We ran hybrid DFT (HSE06) on nitrogen substituting for oxygen in amorphous InGaZnO<sub>4</sub> generated with a cooling rate of 270 K/ps (O site, d(O–Zn) = 2.00, 2.00 Å, d(O–In) = 2.09 Å and d(O–Ga) = 2.26 Å in the defect-free cell) (remark: a learned potential made the glass; not checked against measurements, and a related check on crystals missed; the RPA puts such levels lower in energy; one site in one model; includes a lasting rearrangement of the glass) and found that its transition level (-1/+1) below E<sub>c</sub> is 0.42 eV.